Calculated properties

Compound & Space group & Case & Method & Minimum plasma frequency over polarization directions [eV] & Intermediate principal plasma energy normalized to the largest & R(633 nm) [%] & Localized surface plasmon resonance quality factor −ε1/ε2 at 633 nm & CIELAB lightness & a* \\
\hline
Cs2In7Sb & P4mm, tetragonal & wavelength: 633, thickness: 10 & r2SCAN+rVV10 & 1.56 & 1 & 58 & 0.02 & 78 & 4 \\